DFT results

With r2SCAN, we obtain for iron incorporated on the nickel sublattice in zirconium cobalt nickel silicide Zr₃CoNiSi₃ in Amm2 (1 in 6) an energy of substitution of 0.99 eV. Calculations on Hf substituting for Zr in Zr2SnSiTe2 in P-4m2 (1 in 8) with SG4 yield an energy of substitution of 0.41 eV. With BEEF-vdW, we obtain for a substitutional titanium impurity (16-fold site) in Ta (tantalum metal) in P6₃/mmc (1 in 36) (remark: doubtful: it includes the strain energy of another functional's geometry) an energy of substitution of 0.69 eV. Calculations on tin incorporated on the gallium sublattice in ordered In₀.₅Ga₀.₅P₀.₇₅As₀.₂₅ in Fmm2 (1 in 8) with r2SCAN+D3(BJ)-ATM (remark: doubtful) yield an energy of substitution of 1.60 eV. With HSE06, we obtain for phosphorus incorporated on the sulfur sublattice (next to 4 Hg) in ordered Hg₀.₇₅Zn₀.₂₅S₀.₅Se₀.₅ in Pmm2 (1 in 8) an energy of substitution of 1.74 eV. Calculations on magnesium incorporated on the sodium sublattice in NaCsPH in P3m1 (1 in 9) with PBEsol+D3(BJ) (remark: doubtful: it includes the strain energy of another functional's geometry) yield an energy of substitution of 0.75 eV. With HSE06, we obtain for As substituting for Si in FeSi2 in P4/mmm (1 in 16) (remark: doubtful: the cells may be in different spin or electronic states, so their differences needn't come from the stated change) an energy of substitution of 0.62 eV. Calculations on hafnium incorporated on the titanium sublattice (14-fold site) in ordered TiPtCuIn₀.₅Al₀.₅ in P-4m2 (1 in 8) with BEEF-vdW yield an energy of substitution of -0.29 eV.